Simulation summary

HSE predicts that N2NbTa (No. 69) has a formation energy from the elements of -0.68 eV/atom. r2SCAN+rVV10 predicts that Nb2Pd3Pt3 (No. 21) (remark: doubtful: it includes the strain energy of another functional's geometry) has a formation energy from the elements of -0.60 eV/atom. DFT-LDA predicts that Bi3CuO6 (No. 10) (remark: doubtful: it includes the strain energy of another functional's geometry) has a formation energy from the elements of -1.33 eV/atom. GGA-PBEsol gives Cu2GePSr (No. 107) a formation energy from the elements of -0.53 eV/atom.